DFT results

formula, space group, method, result
monoclinic K₂Hg₂(SO₃)Cl₄, "P2₁/m, No. 11", r2SCAN, "electrons per atom (filled shells, S 3p) 1.9; band centre from the valence band top (filled shells, S 3p) -6.58 eV; electrons per atom (filled shells, Cl 3p) 5.6; band centre from the valence band top (filled shells, Cl 3p) -2.06 eV"
tetragonal magnesium iridium germanide (MgIrGe), "P4/nmm, No. 129", r2SCAN, "electrons per atom (filled shells, Ir 5d) 8.2; band centre from the Fermi level (filled shells, Ir 5d) -3.47 eV; electrons per atom (filled shells, Ge 4s) 1.6; band centre from the Fermi level (filled shells, Ge 4s) -9.47 eV; electrons per atom (filled shells, Ge 4p) 3.4; band centre from the Fermi level (filled shells, Ge 4p) -4.04 eV"
YGa6, P4/nbm, r2SCAN, "electrons per atom (filled shells, Y 4d) 2.1; band centre from the Fermi level (filled shells, Y 4d) -2.56 eV; electrons per atom (filled shells, Ga 4s) 1.0; band centre from the Fermi level (filled shells, Ga 4s) -6.57 eV; electrons per atom (filled shells, Ga 4p) 2.0; band centre from the Fermi level (filled shells, Ga 4p) -3.91 eV"
monoclinic C₁₁H₁₂ClN, "P2₁, No. 4", r2SCAN+rVV10, "electrons per atom (filled shells, C 2p) 2.8; band centre from the valence band top (filled shells, C 2p) -4.76 eV; electrons per atom (filled shells, H 1s) 0.6; band centre from the valence band top (filled shells, H 1s) -6.07 eV; electrons per atom (filled shells, N 2p) 3.8; band centre from the valence band top (filled shells, N 2p) -8.08 eV"
Cs4CeY3S8, R-3m, r2SCAN+rVV10, "electrons per atom (filled shells, S 3p) 4.9; band centre from the valence band top (filled shells, S 3p) -3.26 eV"
IrPd5, Cmmm, r2SCAN, "electrons per atom (filled shells, Ir 5d) 7.9; band centre from the Fermi level (filled shells, Ir 5d) -2.82 eV; electrons per atom (filled shells, Pd 4d) 9.2; band centre from the Fermi level (filled shells, Pd 4d) -2.84 eV"
Ru2CrAl, P4/mmm, r2SCAN, "electrons per atom (filled shells, Ru 4d) 7.4; band centre from the Fermi level (filled shells, Ru 4d) -2.48 eV; electrons per atom (filled shells, Cr 3d) 4.8; band centre from the Fermi level (filled shells, Cr 3d) -2.20 eV; electrons per atom (filled shells, Al 3p) 2.1; band centre from the Fermi level (filled shells, Al 3p) -3.49 eV"
Zn2CrTa2O8, P-1, r2SCAN+U, "electrons per atom (filled shells, O 2p) 5.0; band centre from the valence band top (filled shells, O 2p) -5.34 eV"
monoclinic scandium bismuth antimonide (Sc₄Bi₃Sb), "P2/c, No. 13", r2SCAN+rVV10, "electrons per atom (filled shells, Sb 5s) 1.6; band centre from the Fermi level (filled shells, Sb 5s) -9.54 eV; electrons per atom (filled shells, Sb 5p) 4.0; band centre from the Fermi level (filled shells, Sb 5p) -2.70 eV"
orthorhombic Sc₃NiCu₂ intermetallic, "Cmmm, No. 65", r2SCAN, "electrons per atom (filled shells, Sc 3d) 2.0; band centre from the Fermi level (filled shells, Sc 3d) -1.98 eV; electrons per atom (filled shells, Ni 3d) 8.9; band centre from the Fermi level (filled shells, Ni 3d) -2.04 eV; electrons per atom (filled shells, Cu 3d) 9.7; band centre from the Fermi level (filled shells, Cu 3d) -3.39 eV"
tetragonal Y₂HfRh₅Ga₂ intermetallic, "P4/mbm, No. 127", r2SCAN, "electrons per atom (filled shells, Ga 4s) 1.1; band centre from the Fermi level (filled shells, Ga 4s) -7.42 eV; electrons per atom (filled shells, Ga 4p) 2.1; band centre from the Fermi level (filled shells, Ga 4p) -3.50 eV"
hexagonal VMoSe₂S₂, "P6̄m2, No. 187", r2SCAN+rVV10, "electrons per atom (filled shells, S 3p) 4.4; band centre from the Fermi level (filled shells, S 3p) -3.48 eV"